Computed values

compound; symmetry; functional; remark; log moment slope with log volume; hydrostatic bulk modulus [GPa]
Ni5SbZn; P4/mmm, tetragonal; DFT-r2SCAN; -; 2.68; 162
GaNi2V2; Cmmm, orthorhombic; DFT-r2SCAN; -; 5.53; 166
HfMn3Rh4; Im-3m, cubic; DFT-r2SCAN; -; 0.36; 183
IrMg2MnO6; R3, rhombohedral; r²SCAN+U; -; 2.75; 150
FeCoPt; I4mm; DFT-r2SCAN; -; 0.27; 213
Sc2Co; I4/mcm; DFT-r2SCAN; -; 5.23; 74.9
NbMo2Se2S4; R3m; r²SCAN+rVV10; -; 0.99; 39.9
IrLa2Ni3Sn4; P-4m2, tetragonal; DFT-r2SCAN; -; 2.78; 106
Al8Cr4Er; I4/mmm, tetragonal; DFT-r2SCAN; 4f moments left out; 1.02; 97.8
Fe2Pt; C2/m, monoclinic; DFT-r2SCAN; -; 0.40; 197
Ag3MnCr8S16; R3m; DFT-r2SCAN; -; 0.54; 87.6
MoS6V2; C2/m, monoclinic; r²SCAN+rVV10; -; 3.10; 38.8
HfNi4Rh; F-43m, cubic; DFT-r2SCAN; -; 1.89; 218
Al2FeHf2Ir2Ni; P-4m2, tetragonal; DFT-r2SCAN; -; 4.95; 191
Cr2F8Mn; I-42m, tetragonal; r²SCAN+U; -; 0.03; 109
Co2B; I4/mcm; DFT-r2SCAN; -; 0.73; 277